ScMoSbO6 (space group Cmmm) by r2SCAN+rVV10 (remark: the magnetic order is undecided) → net magnetic moment μ 0.00 μB per atom
Dy2Mn3Si5 (space group P4/mnc) by r²SCAN (remark: 4f moments left out; the magnetic order is undecided) → net magnetic moment μ 0.17 μB per atom